Calculated properties

Calculations on 2H-MnBaO₃ [P6₃/mmc, no. 194] with r2SCAN+U yield an area-weighted mean surface energy from the Wulff construction of 0.81 J/m^2, a fraction of the Wulff shape covered by the predominant {hkl} family of 67 %, a flatness of the Wulff polyhedron of 1, an elongation of the equilibrium crystal shape of 2.13, a Wulff crystal sphericity of 0.87 and a ΔEf (5 nm particle) of -2.443 eV/atom.

With r2SCAN+rVV10, we obtain for Al₆TlZr₆C₉Sb₂ [P-3m1, no. 164] an area-weighted mean surface energy from the Wulff construction of 0.83 J/m^2, a fraction of the Wulff shape covered by the predominant {hkl} family of 71 %, a flatness of the Wulff polyhedron of 4.58, an elongation of the equilibrium crystal shape of 1 and a ΔEf (5 nm particle) of -0.477 eV/atom.

With r2SCAN meta-GGA, we obtain for CeNbO4 [I41/amd] an area-weighted mean surface energy from the Wulff construction of 0.73 J/m^2, a fraction of the Wulff shape covered by the predominant {hkl} family of 44 %, a flatness of the Wulff polyhedron of 1, an elongation of the equilibrium crystal shape of 1.5, a Wulff crystal sphericity of 0.89 and a ΔEf (5 nm particle) of -3.207 eV/atom.

With r2SCAN meta-GGA, we obtain for Ti₂Zr₂ScN₄ [C2/m, no. 12] an area-weighted mean surface energy from the Wulff construction of 1.66 J/m^2, a fraction of the Wulff shape covered by the predominant {hkl} family of 66 %, a flatness of the Wulff polyhedron of 1.04, an elongation of the equilibrium crystal shape of 1.06, a Wulff crystal sphericity of 0.82 and a ΔEf (5 nm particle) of -1.668 eV/atom.

Calculations on Zn₂HgSi₈P₂ [P-3m1, no. 164] with r2SCAN+rVV10 yield an area-weighted mean surface energy from the Wulff construction of 0.60 J/m^2, a fraction of the Wulff shape covered by the predominant {hkl} family of 68 %, a flatness of the Wulff polyhedron of 3.85, an elongation of the equilibrium crystal shape of 1, a Wulff crystal sphericity of 0.68 and a ΔEf (5 nm particle) of 0.076 eV/atom.

With GGA-PBEsol, we obtain for Ru10Ir17 [F-43m] an area-weighted mean surface energy from the Wulff construction of 2.75 J/m^2, a flatness of the Wulff polyhedron of 1, an elongation of the equilibrium crystal shape of 1 and a ΔEf (5 nm particle) of 0.302 eV/atom.

With r2SCAN meta-GGA, we obtain for Zr7N9 [Immm] an area-weighted mean surface energy from the Wulff construction of 1.31 J/m^2, a fraction of the Wulff shape covered by the predominant {hkl} family of 54 %, a flatness of the Wulff polyhedron of 1.11, an elongation of the equilibrium crystal shape of 1, a Wulff crystal sphericity of 0.88 and a ΔEf (5 nm particle) of -1.587 eV/atom.

Calculations on Cd₂CuMo₇ [C2/m, no. 12] with r2SCAN meta-GGA yield an area-weighted mean surface energy from the Wulff construction of 0.50 J/m^2, a fraction of the Wulff shape covered by the predominant {hkl} family of 84 %, a flatness of the Wulff polyhedron of 9.45, an elongation of the equilibrium crystal shape of 1.11 and a Wulff crystal sphericity of 0.44.

Calculations on Mg2V4B9 [R-3m] with r2SCAN meta-GGA yield an area-weighted mean surface energy from the Wulff construction of 1.20 J/m^2, a fraction of the Wulff shape covered by the predominant {hkl} family of 64 %, a flatness of the Wulff polyhedron of 4.17, an elongation of the equilibrium crystal shape of 1, a Wulff crystal sphericity of 0.67 and a ΔEf (5 nm particle) of -0.495 eV/atom.

With r2SCAN meta-GGA, we obtain for CdMn₅Sb₃ [P4/nmm, no. 129] an area-weighted mean surface energy from the Wulff construction of 0.61 J/m^2, a fraction of the Wulff shape covered by the predominant {hkl} family of 43 %, a flatness of the Wulff polyhedron of 1.6, an elongation of the equilibrium crystal shape of 1, a Wulff crystal sphericity of 0.87 and a ΔEf (5 nm particle) of -0.029 eV/atom.

Calculations on TlSi₁₈As₆ [P-31m, no. 162] with r2SCAN meta-GGA yield an area-weighted mean surface energy from the Wulff construction of 0.25 J/m^2, a fraction of the Wulff shape covered by the predominant {hkl} family of 79 %, a flatness of the Wulff polyhedron of 7.06, an elongation of the equilibrium crystal shape of 1, a Wulff crystal sphericity of 0.51 and a ΔEf (5 nm particle) of 0.068 eV/atom.

With GGA-PBEsol, we obtain for Ru8GeSi7 [Pm-3m] an area-weighted mean surface energy from the Wulff construction of 1.87 J/m^2, a flatness of the Wulff polyhedron of 1, an elongation of the equilibrium crystal shape of 1, a Wulff crystal sphericity of 0.93 and a ΔEf (5 nm particle) of -0.469 eV/atom.